Calculated properties

We ran r2SCAN on an ultrathin sheet of CaH$_{2}$O$_{2}$ (fixed CdH$_{2}$O$_{2}$ cell) and found that its z$_{max}$ − z$_{min}$ of the atomic positions is 4.259 Å and its mean Ca-site bond distance (CN = 6) is 2.345 Å.